- BaLuTe₂ (space group P4/mmm): DFT-PBEsol DOS near EF (about ±0.2 eV) 0.486 states/eV per atom, average Fermi velocity 6.065 10⁵ m/s, isotropic shear modulus μ (Hill approximation) 20.11 GPa, Young's modulus (Voigt–Reuss–Hill average) 52.22 GPa, C11 69.06 GPa, C12 55.96 GPa
- Ge₃Si₁₁ (space group I4̄m2), lattice fixed to that of Sn₃Si₁₁: SOGGA calculated band gap 0.5 eV
- MgNiGa (space group I4mm): DFT (LDA) volume per atom 14 Å³/atom
- Y₂CrN (space group R3̄m), (0001)-plane biaxial strain: +3%: HSE12s net magnetic moment μ 0.8 Bohr magnetons per atom
- ZrV₂C₂ (space group R3̄m), lattice fixed to that of TaV₂C₂: SevenNet-0 (machine-learned potential) lowest zone-centre optic mode frequency (negative when imaginary) 166.1 cm⁻¹
- RbKCdO2 (space group I4mm): DFT-PBEsol enthalpy of formation -1.1 eV atom⁻¹
- Ba₃Zn₃SbAs₂H₃ (space group R3): DFT-PBEsol B0 50 GPa
- SrMg₄Sc (space group F4̄3m), +1.6% uniaxial strain parallel to [110]: DFT-HSE06 lowest zone-centre optic mode frequency (negative when imaginary) 111.8 cm⁻¹